* Hf2Se3 (space group C2/m), on the lattice of Hf2S3: DFT (r2SCAN) bulk modulus K 128 GPa
* Nb6Cr5Ni (space group No. 71): DFT-PBEsol bulk modulus K 218 GPa
* NbVO5 (space group P4/nmm): PET-MAD-S 1.6 (machine-learned potential) bulk modulus K 75 GPa
* Na2H2Te (space group No. 15): DFT-PBEsol bulk modulus K 20 GPa